Q: What does r²SCAN give for Ru5Ir4 (space group I4/mmm)?
A: The formation enthalpy is -0.01 eV atom⁻¹.

Q: What does r2SCAN+rVV10 give for In1 Sc1 Zr2 (space group I4/mmm)?
A: The formation enthalpy is -0.31 eV atom⁻¹.

Task: estimate the r²SCAN result for C2 Ga1 Ti1 Zr2 (space group P63/mmc).
Answer: formation enthalpy -0.86 eV atom⁻¹

Q: What does vdW-DF-cx give for As1 O16 P3 Sb4 (space group Cm)?
A: The formation enthalpy is -1.77 eV atom⁻¹.